Calculated properties

When Nᵢ× in AlB₂N₃ (Pm) (48 atoms per supercell) is calculated with LDA, the calculated max. energy gap near EF is 1.844 eV and the calculated electronic gap between occupied and empty levels is 0.650 eV. When AlIrPdZr (F-43m) is calculated with r²SCAN+rVV10 (remark: doubtful: it includes the strain energy of another functional's geometry), the formation energy per atom is -0.92 eV atom⁻¹. When the (10-10) face of GaRhZr (P-62m) (12.5 Å thick film) is calculated with PET-OMat-S (machine-learned potential), the γ_surf is 1.73 J/m2. We ran r2SCAN on the (100) surface of Mg8In3 (C2/m) (9.6 Å film) and found that its γ_surf is 0.78 J/m2. When Mn2PAs (Pmn21) is calculated with PBEsol+DMFT, the largest local d moment surviving at long times in the paramagnet is 1.254 Bohr magnetons, the maximum short-time (τ = 0) d-shell moment is 2.226 Bohr magnetons and the m*/m_band is 2.585. When the (10-11) face of CuIn₄Pd₂ (R-3m) (3.6 Å thick film) is calculated with PBEsol, the E_vac − EF is 4.04 eV. When In substituting for Tl (site 1 of 2) in FrTl3I4 (Cmmm) (1 in 12) is calculated with vdW-DF2, the calculated max. energy gap near EF is 1.986 eV and the calculated electronic gap between occupied and empty levels is 1.986 eV. We ran r2SCAN on SrMg2Y (P4/mmm) and found that its lattice parameter a is 3.997 angstrom and its c is 8.000 angstrom. When SrCdNi6O8 (Pm-3) is calculated with PBEsol+DMFT, the calculated Eg is 1.31 eV. We ran HSE06 on Hᵢ× in Ge₂HfO₈Ti (P2) (24 atoms per supercell) and found that its calculated max. energy gap near EF is 4.336 eV and its calculated electronic gap between occupied and empty levels is 0.000 eV. We ran r²SCAN+SOC on the (111) face of GaRh₃ (Pm-3m) (6.6 Å thick film) and found that its γ_surf is 1.61 J/m2. When LiNa₂PSe₄ (I-4) is calculated with PET-OMAD-S+D3(BJ) (machine-learned potential) (remark: without LO-TO splitting), the top zone-centre optical mode is 429 cm⁻¹. We ran TM on As₂Nb₅P₄Ta (P1) and found that its calculated electronic gap between occupied and empty levels is 0.000 eV. When the (11-20) face of Cd₃Hg₂Se₅ (R3m) (8.6 Å thick film) is calculated with HSEsol, the EA is 4.39 eV. When the (101) face of Mn₅Ta₄V (P4/mmm) (8.8 Å thick film) is calculated with r2SCAN, the density of states within about 0.2 eV of the Fermi energy is 0.592 states/eV per atom. We ran r2SCAN on Nb_Ti in C₅MoSi₃Ti (P3m1) (substituted fraction x = 1/4) and found that its lattice parameter a is 3.133 angstrom, its c is 13.48 angstrom, its average bond length at the dopant site (4 nearest neighbors) is 2.042 angstrom and its per-atom volume change ΔV/V0 is 0.435 %. We ran r²SCAN+rVV10 on Cu_Co in Al₅CoTa (P4/mmm) (substituted fraction x = 1/4) and found that its density of states within about 0.4 eV of the Fermi energy is 0.438 states/eV per atom. When AlGa₂In₅Se₄Te₄ (Pm) is calculated with r²SCAN+D3(BJ), the direction-averaged hole mass mh (harmonic mean) is 0.301 mₑ and the mixing energy relative to In₃GaTe₂Se₂ and Al₃GaTe₂Se₂ in the R3m structure is -3.392 meV atom⁻¹. We ran HSE06 on V_Sn× (next to 2 Ca, 2 Mg and 8 Sn) in CaMgSn₆ (P4/mmm) (32 atoms per supercell) and found that its density of states within about 0.4 eV of the Fermi energy is 0.411 states/eV per atom. When NbFeGe (Pnma) is calculated with HSE06 (remark: doubtful: it includes the strain energy of another functional's geometry), the formation energy per atom is 0.01 eV atom⁻¹. When Ru_Ti in B11 AuTi (substituted fraction x = 1/16) is calculated with PBEsol, the substitutional energy is 1.17 eV. When Ti3VGeSi7 (P2) is calculated with PBEsol, the density of states within about 0.4 eV of the Fermi energy is 0.337 states/eV per atom. When the (10-11) face of Al₂HfSc₄ (R-3m) (8.2 Å thick film) is calculated with SOGGA, the E_vac − EF is 2.90 eV. When AlAs₅Ga₄ (Imm2) is calculated with r2SCAN, the lattice parameter a is 4.010 angstrom, the b lattice parameter is 20.04 angstrom, the c is 5.668 angstrom, the calculated density is 4.961 g/cm^3, the mean distance to the closest neighbouring atom is 2.453 angstrom and the smallest interatomic separation is 2.451 angstrom.